Calculations on RbV₂HS₂ (P4/mmm, No. 123) with HSE06 yield a largest site-resolved magnetic moment of 1.83 Bohr magnetons, a magnetization of 0.00 T and a FM stabilisation energy against the most favourable competing order of -843 meV per magnetic atom.

With r²SCAN+U+rVV10, we obtain for K2NiCoCl6 (P4/mmm) a magnetic moment per atom of 0.00 μB/atom.

With r2SCAN, we obtain for Sr₃NiIrO₆ (R-3c, No. 167) a crystallographic density D_x of 6.87 g cm⁻³, a ΔE vs. competing phases of 10 meV atom⁻¹ and a cohesive energy (E_coh) of 5.26 eV atom⁻¹.

With HSE06, we obtain for NaLiCuSb (F-43m) a calculated E_g of 1.08 eV.

Calculations on Li₃BiHgS₄ (Cm, No. 8) with r²SCAN+rVV10 yield a crystallographic density D_x of 4.83 g cm⁻³ and a cohesive energy (E_coh) of 3.16 eV atom⁻¹.

With PBE, we obtain for epsilon-silver vanadium oxide (C2/m, No. 12) a crystallographic density D_x of 4.63 g cm⁻³, a ΔE vs. competing phases of 26 meV atom⁻¹ and a cohesive energy (E_coh) of 5.51 eV atom⁻¹.

Calculations on Ca₂ZrO₄ (P2₁/c, No. 14) with r2SCAN yield a formation energy per atom of -3.44 eV atom⁻¹.

Calculations on ThTc₂Ru₂B₄ (P4₂, No. 77) with r2SCAN yield a magnetic moment per atom of 0.00 μB/atom.

With r²SCAN+U+rVV10, we obtain for CaMn₄O₈ (P-1, No. 2) a crystallographic density D_x of 3.96 g cm⁻³ and a ΔE vs. competing phases of 64 meV atom⁻¹.

Calculations on BeNi₂O₅ (P3m1, No. 156) with r²SCAN+rVV10 yield an incompressibility of 96 GPa.

Calculations on U₂PS (R-3m, No. 166) with r2SCAN yield a V/N of 22.5 Å³ per atom.

Calculations on ScFeInAl4 (P4/mmm) with r2SCAN yield a V/N of 17.2 Å³ per atom.

Calculations on BiAl₂SbO₆ (R3, No. 146) with r²SCAN+rVV10 yield a crystallographic density D_x of 5.69 g cm⁻³, a ΔE vs. competing phases of 39 meV atom⁻¹ and a cohesive energy (E_coh) of 5.36 eV atom⁻¹.

Calculations on NaLiTl2Se4 (I-4) with HSE06 yield a calculated E_g of 1.61 eV.

Calculations on FeRh₂Zn (Fm-3m, No. 225) with r2SCAN yield a shear modulus μ of 91.2 GPa and an elastic modulus of 239 GPa.

When CaI2 (P-3m1) is measured, the density is 3.956 g/cm³. Calculations on calcium diiodide (P-3m1, No. 164) with vdW-DF3-opt2 yield a crystallographic density D_x of 4.14 g cm⁻³ and a ΔE vs. competing phases of -646 meV atom⁻¹.